KI (Fm-3m): theory against experiment

Young's modulus. In the lab it is 15 GPa (polycrystal, 298 K), 14 GPa and 15.34 GPa (NaCl structure, polycrystal, 298 K, Voigt-Reuss-Hill average of single-crystal constants, from single-crystal elastic constants). Calculations give 12.1 GPa with RPBE, 13.34 GPa with TPSS, 17.8 GPa with optB88-vdW, 16.92 GPa with r²SCAN, 15.2 GPa with PBE0, 15.8 GPa with revPBE+D3, 19.22 GPa with LDA, 15.2 GPa with HSE, 18.9 GPa with HSE06+D3, 14.44 GPa with GGA-PBE, 16.7 GPa with PBE+D3, 15.73 GPa with GGA-PBEsol, 17.3 GPa with rev-vdW-DF2 and 15.8 GPa with vdW-DF-cx.

Lattice constant a. In the lab it is 7.05 Å (298 K) and 7.06 Å. Calculations give 7.054 Å with r²SCAN+D4, 7.011 Å with rVV10, 7.147 Å with PBE0, 6.818 Å with LDA, 7.427 Å with RPBE, 7.147 Å with HSE, 7.018 Å with r²SCAN+D3, 7.049 Å with LAK, 7.014 Å with GGA-PBEsol, 7.014 Å with optB86b-vdW, 7.017 Å with optB88-vdW, 7.163 Å with revTPSS, 7.182 Å with GGA-PBE and 7.092 Å with r²SCAN.

Grüneisen parameter at 300 K. In the lab it is 1.61 (3-layer polytype, from measured expansion and compressibility, Cv taken as 3R), 1.539 (rock salt, single crystal, 298 K, ultrasonic pulse) and 1.63 (298 K, thermal expansion). Calculations give 1.648 with GGA-PBE, 1.565 with LDA, 1.454 with PET-OMAD-S (machine-learned potential) and 1.577 with GGA-PBEsol.